Calculated properties

Cs2MgPbSeS3 (Cm) was studied in GGA-PBEsol (remark: doubtful), where its electron effective mass m* equals 0.44 mₑ.